Computed values

Q: What does r2SCAN on HSE06 geometries give for Mo on Al's site in α-Al2O3 (R-3c) (charge 0, spin 3/2, about C3 symmetry, nucleus: Al with 6 O at 1.82 to 1.99 Å, 3.27 Å from the atom with the most spin, mean of 3 alike) (remark: the sign means little, as η is near 1)?
A: The ²⁷Al quadrupolar coupling constant is -2.84 MHz.